{"formula": "Si3C2Ge", "sg": "I-4m2", "case": "Sb_Si (next to 4 C), substituted fraction x = 1/15", "xc": "LDA", "density of states within about 0.4 eV of the Fermi level [states/eV per atom]": 0.228}
{"formula": "HfZr2MoB8", "sg": "Pmmm", "case": "Mo_Zr (q = 0) (site 1 of 2), supercell size: 24 atoms", "xc": "RPBE", "density of states within about 0.4 eV of the Fermi level [states/eV per atom]": 0.322}